Simulation summary

We ran SevenNet-l3i5 (machine-learned potential) on MgLaIr2Ge2 in P-3m1, trigonal and found that its enthalpy of formation is -0.70 eV/atom.
When CaLaRhNi in Amm2 is calculated with DFT-PBEsol, the volume is 21.8 Å³ per atom.
When HfPdGe in P63mc is calculated with MS2, the volume is 17.0 Å³ per atom.
We ran AM05 on rocksaline MgMoN2 (under 3 GPa) and found that its calculated direct gap E_g,dir is 1.658 eV.
We ran PET-MAD-S 1.6 (machine-learned potential) on InGa4As4Sb in Imm2, orthorhombic and found that its incompressibility is 58 GPa.
We ran r2SCAN+D3(BJ) on TiPtS3Se in P3m1, trigonal ((0001)-plane biaxial strain: +1.6%) and found that its volume is 20.2 Å³ per atom.
We ran DFT-PBEsol on Zn7S2Se3Te2 in R3m, rhombohedral (remark: without LO-TO splitting) and found that its maximum zone-center phonon frequency (no LO-TO splitting) is 323 cm^-1.
We ran DFT-PBEsol on Na2LaScSeS3 in Pm, monoclinic and found that its volume is 23.0 Å³ per atom.
When Ga5N3Sb2 in R3m, rhombohedral is calculated with AM05 (remark: doubtful: it includes the strain energy of another functional's geometry), the enthalpy of formation is -0.26 eV/atom.
When La2Pt2SbP in P3m1 is calculated with TM (remark: doubtful: it includes the strain energy of another functional's geometry), the enthalpy of formation is -1.22 eV/atom.
When SrMgAu2Si2 in P-3m1, trigonal is calculated with PET-OMat-S (machine-learned potential), the wavenumber of the lowest-lying optical phonon at the Brillouin zone centre (negative if imaginary) is 46.37 cm^-1.
When ScLiO2 in R-3m, rhombohedral is calculated with DFT-PBEsol, the calculated direct gap E_g,dir is 3.811 eV.
We ran DFT-HSE06 on TiVGe2Si2 in C2, monoclinic (cell parameters taken from TiNbGe2Si2) and found that its density of electronic states g(E) within roughly 0.2 eV on either side of the Fermi level is 0.281 states/eV per atom.
When KScSe2 in P-3m1 is calculated with optB88-vdW, the volume is 26.3 Å³ per atom.
When MgTl2S4 in R-3m, rhombohedral is calculated with rVV10 (remark: doubtful: the gap is so narrow that the bands may be crossed or inverted), the calculated direct gap E_g,dir is 0.159 eV.
We ran DFT-PBEsol on InGeGaTe3 in I4mm, tetragonal ((100)-plane biaxial strain: -1%) and found that its E(ε) − E(0) is 0.873 meV per atom and its half-trace of the in-plane stress tensor (compression negative) is -0.520 GPa.
When BaCa2Pb3S6 in C2/m, monoclinic is calculated with DFT-r2SCAN, the wavenumber of the lowest-lying optical phonon at the Brillouin zone centre (negative if imaginary) is 38.85 cm^-1, the mean clamped-ion dielectric constant is 6.745 and the long-wavelength index of refraction (isotropic average) is 2.597.
We ran DFT-HSE06 on K6Hg3O in C2/m and found that its density of electronic states g(E) within roughly 0.2 eV on either side of the Fermi level is 0.429 states/eV per atom.
We ran DFT (LDA) on SrAgCuSi2 in I-4m2 and found that its density of electronic states g(E) within roughly 0.2 eV on either side of the Fermi level is 0.306 states/eV per atom.
When Cs3AgMoWO8 in P3m1, trigonal is calculated with DFT-PBEsol (remark: doubtful: the cell is unstable against strain in DFT), the second-order elastic constant C11 is 34.54 GPa, the second-order elastic constant C12 is 33.91 GPa, the second-order elastic constant C13 is 13.51 GPa, the second-order elastic constant C33 is 73.44 GPa and the second-order elastic constant C44 is 0.08 GPa.
When SrZn2Cl6 in C2/m, monoclinic is calculated with DFT-PBEsol, the enthalpy of formation is -1.59 eV/atom.
We ran DFT-r2SCAN on Pd4Se in P-421c, tetragonal ((001)-plane biaxial strain: -2%) and found that its out-of-plane strain normal to (001) is 3.195 %.
We ran HISS on InGa2AlN2P2 in Pm, monoclinic and found that its mixing energy relative to Ga3AlN2P2 and In3AlN2P2 in the Amm2 structure is 18.75 meV per atom.
We ran DFT (LDA) on LaTi2Ge4 in I4/mmm, tetragonal and found that its density of electronic states g(E) within roughly 0.2 eV on either side of the Fermi level is 0.460 states/eV per atom.
We ran DFT-PBEsol on SrCaMgTeO6 in Cm, monoclinic (remark: doubtful: the cell and its end members may not have kept one structure) and found that its mixing energy relative to Sr2MgTeO6 and Ca2MgTeO6 in the C2/m structure is 7.956 meV per atom.
We ran SevenNet-0+D3(BJ) (machine-learned potential) on In2GaAsSb2 in P3m1, trigonal ((0001)-plane biaxial strain: -0.75%) and found that its volume is 30.4 Å³ per atom.
When Li3Ag2HgAt6 in P31m, trigonal (cell parameters taken from Li3Ag2AuAt6) is calculated with rev-vdW-DF2, the density of electronic states g(E) within roughly 0.4 eV on either side of the Fermi level is 0.227 states/eV per atom.
When Ta3AgAu2 in C2/m, monoclinic is calculated with PET-OMat-S (machine-learned potential), the volume is 17.6 Å³ per atom.
We ran DFT-HSE06 on CuSn3O4 in Amm2 (on the lattice of CdSn3O4) and found that its density of electronic states g(E) within roughly 0.2 eV on either side of the Fermi level is 0.167 states/eV per atom.
When V7Cu in Im-3m, cubic is calculated with MACE-MPA-0 (machine-learned potential), the speed of sound (longitudinal, polycrystalline) is 5.903 km/s, the shear sound speed (polycrystalline) is 2.746 km/s and the elastic-constant Debye temperature T_D is 390.9 K.
We ran DFT-PBEsol on Al2S3 in I41md, tetragonal and found that its max. Γ phonon freq. (computed cell) is 534.2 cm^-1.
We ran OFR2 on CoMn3Ni4 in P4/mmm, tetragonal (+0.8% [110] uniaxial strain) (remark: not the ground state) and found that its magnetic moment per atom is 1.10 μB per atom.